Calculated properties

We ran r²SCAN on an O atom (bonded to 4 Zn; 3.14 Å from the defect) at an O vacancy holding one H (charge -1; as H on metal; the missing O was bonded to 4 Zn; nearest metals Zn at 1.8 Å, Zn at 1.8 Å, Zn at 2.2 Å, Zn at 2.7 Å and Zn at 3.3 Å) in amorphous gallium-zinc oxide (1:5 Ga:Zn) (remark: such values missed their lab check; a learned potential made the glass; metals trap two of the electrons, and in HSE06 such forms are almost never as stable as charge +1) and found that its ¹⁷O quadrupole coupling C_Q (eQV_zz/h) is -3.38 MHz and its EFG asymmetry parameter η is 0.39. When Ta_Ti in tetragonal perovskite BaTiO3 (under the most favourable growth conditions for the dopant, Δμ_Ta = 0 eV and Δμ_Ti = -0.64 eV relative to the elemental phases) is calculated with r2SCAN with HSE06 band edges + a hydrogenic model with r2SCAN's band mass (remark: the perfect host is probably unstable at 0 K; not checked against measurements), the defect formation energy of the 0 charge state for EF at the valence band edge is 0.13 eV. We ran r2SCAN-D4//PBE0-D3(BJ) on the gas-phase reaction [GaEt]2 → 2 GaEt and found that its reaction enthalpy for dissociation at 298 K is 68.1 kJ/mol. We ran PBEsol ΔSCF on r2SCAN+rVV10 geometries on a Ga atom (bonded to 3 C, and to O of the surface) of intact adsorbed GaMe3 on bare a-InGaZnO4 (surface coverage 0.86 nm⁻²) (remark: not checked against measurements; one small patch, and a learned potential made the glass; at best metastable, as a reacted form is lower) and found that its XPS shift ΔEB of Ga 2p3/2 relative to Ga with 3 C neighbours in trimethylgallium vapour is -0.99 eV.